| compound | case | method | remark | result |
|---|---|---|---|---|
| formation of Ta(SiH₂Cl)(CH₃)₃Cl from Ta(CH₃)₃Cl₂ and SiH₂ via gas-phase insertion | - | PBE0-D3(BJ)//ωB97X-D3(BJ) | the same calculation in ωB97M-V missed its lab check on transition metals' reaction enthalpies; the bond is only partly broken in the product | enthalpy of reaction at 298 K -166.5 kJ mol⁻¹ |
| reduced-density amorphous InGaZnO₄ (ρ = 4.75 g cm⁻³) | In atom (bonded to 5 O; 3.79 Å from the defect) at interstitial H (charge -1; as H on metal; nearest metals Ga at 1.6 Å, In at 2.6 Å, Zn at 2.7 Å, In at 3.4 Å and Ga at 3.6 Å) | r2SCAN meta-GGA | not checked against measurements; a learned potential made the glass; usually not the lowest form at this charge; without the cell's charged background, about 0.2 eV higher per unit of positive charge; with the core hole its sign may differ | initial-state In 1s core-level binding energy shift relative to the In average in the defect-free film 0.07 eV; initial-state In 1s core-level binding energy shift relative to the same atom in the defect-free structure -0.18 eV |